compound & system & functional & remark & result \\
\hline
amorphous SiO2 with a surface Si-CH3 density of 4.1 nm⁻² & etch step (*O)3Si(CH3) + HF(g) + HF(g) → (*O)3SiF + CH4(g) + HF(g) (HF replacing CH3, with a second HF as the proton's relay), at the Si that starts bonded to O at 1.61, O at 1.64, O at 1.66 and C at 1.84 Å, whose 1.84 Å bond breaks, 1.45 nm² cell & transition-state theory on r²SCAN+rVV10 & this method missed its lab check on barriers; a higher saddle may lie on the way; may include the release of crowding strain; one patch of a glass that a learned potential made; one site of one small amorphous model & log10 of the rate constant in s⁻¹ for reaction from the adsorbed state at 25 °C -26.8; log10 of the rate constant in s⁻¹ for reaction from the adsorbed state at 250 °C -10.5; log10 of the rate constant in s⁻¹ for reaction from the adsorbed state at 600 °C -1.9 \\
fluorinated rutile TiO2(110) surface with 5.2 terminal and 5.2 bridging F atoms per nm² & etch step *TiF + *O + HF(g) + HF(g) → *TiF-F + *O-H + HF(g) (HF splitting its H-F bond over TiF and O, with a second HF as the proton's relay), 1.15 nm² cell & transition-state theory on r²SCAN+rVV10 & not checked against measurements; sensitive to the slab's thickness; the products lie above the transition state; the surface is metastable, as it has a lower form & log10 of the rate constant (s⁻¹) from the adsorbed state at 25 °C -8.4; log10 of the rate constant (s⁻¹) from the adsorbed state at 250 °C -0.3; log10 of the rate constant (s⁻¹) from the adsorbed state at 600 °C 3.9 \\
otherwise H-covered Si0.5Ge0.5(001)-2×1, strained to the lattice of Si (−2.0%) & reaction Si2H6(g) → SiH3* + SiH3* (dissociative adsorption) at the two atoms of one dimer (bare Ge and bare Ge), 2.36 nm² cell & transition-state theory on rev-vdW-DF2//r²SCAN+rVV10 & r2SCAN+rVV10 missed its lab check on barriers; one random arrangement of the alloy & log10 of the rate constant in s⁻¹ from the adsorbed state at 800 °C 9.4; log10 of the rate constant in s⁻¹ from the adsorbed state at 1000 °C 9.7 \\
Si(001)-(2×1):H surface, apart from the reacting sites & reaction SiH3Cl(g) → SiH2Cl* + H* (dissociative adsorption) at the two atoms of one dimer (bare Si and bare Si), 2.36 nm² cell & transition-state theory on HSE06-D3(BJ)//r²SCAN+rVV10 with a ωB97M-V cluster correction & r2SCAN+rVV10 missed its lab check on barriers & log10 of the rate constant in s⁻¹ from the adsorbed state at 800 °C 11.5; log10 of the rate constant in s⁻¹ from the adsorbed state at 1000 °C 11.6 \\
otherwise H-covered 4H-SiC(0001) with bilayer steps & reaction AlCl3(g) → AlCl2* + Cl* (dissociative adsorption) at two neighbouring atoms of a step's edge (bare C and bare C), 2.62 nm² cell & transition-state theory on ωB97M-V//r²SCAN+rVV10 & r2SCAN+rVV10 missed its lab check on barriers; a higher saddle may lie on the way; a spin crossing wasn't calculated; the saddle covers only a later part of the step & log₁₀ of the first-order rate constant for crossing the barrier from the start of the path, in s⁻¹, at 1100 °C 11.7; log₁₀ of the first-order rate constant for crossing the barrier from the start of the path, in s⁻¹, at 1350 °C 11.8; log₁₀ of the first-order rate constant for crossing the barrier from the start of the path, in s⁻¹, at 1600 °C 11.9 \\
hydroxylated (-111) surface of monoclinic HfO2, bearing 2.3 terminal and 2.3 bridging OH groups per square nanometre & reaction O-H* + Si(nPr)Cl3 → O-Si(nPr)Cl2* + HCl (first ligand exchange), 1.31 nm² cell & transition-state theory on HSE06-D3(BJ)//r²SCAN+rVV10 & r2SCAN+rVV10 missed its lab check on barriers; a lower path may exist & log₁₀ of the first-order rate constant for crossing the barrier from the start of the path, in s⁻¹, at 100 °C 6.2; log₁₀ of the first-order rate constant for crossing the barrier from the start of the path, in s⁻¹, at 200 °C 7.5; log₁₀ of the first-order rate constant for crossing the barrier from the start of the path, in s⁻¹, at 300 °C 8.3; log₁₀ of the first-order rate constant for crossing the barrier from the start of the path, in s⁻¹, at 400 °C 8.9 \\
β-Si3N4(0001) with 6.0 Si-H and 6.0 NH per nm² & etch step (*N)2(*NH)SiH + HF(g) + H2O(g) → (*N)2(*NH)SiF + H2(g) + H2O(g) (HF replacing H, with H2O as the proton's relay), 1.50 nm² cell & transition-state theory on HSE06-D3(BJ)//r²SCAN+rVV10 & r2SCAN+rVV10 missed its lab check on barriers & log10 of the rate constant (s⁻¹) from the adsorbed state at 25 °C -16.3; log10 of the rate constant (s⁻¹) from the adsorbed state at 250 °C -4.4; log10 of the rate constant (s⁻¹) from the adsorbed state at 600 °C 1.9 \\
otherwise H-covered Ge(001)-2×1 at ε∥ = +1.5% & reaction Cl* + H* → HCl(g) (recombinative desorption; both atoms leave one Ge atom) with both atoms from the first of two neighbouring top atoms that aren't dimerised (GeH-Cl and GeH-H), 2.64 nm² cell & transition-state theory on ωB97M-V//r²SCAN+rVV10 with a CCSD(T) cluster correction & r2SCAN+rVV10 missed its lab check on barriers & base-10 logarithm of the barrier-crossing rate constant in s⁻¹ at 300 °C -5.0; base-10 logarithm of the barrier-crossing rate constant in s⁻¹ at 400 °C -2.2; base-10 logarithm of the barrier-crossing rate constant in s⁻¹ at 500 °C -0.1 \\